| Compound | Symmetry | Theory | Lowest ω_opt(Γ) (< 0 if imaginary) [cm^-1] |
|---|---|---|---|
| cubic SrRhAs | P213, No. 198 | MACE-MPA-0 (machine-learned potential) | 41.54 |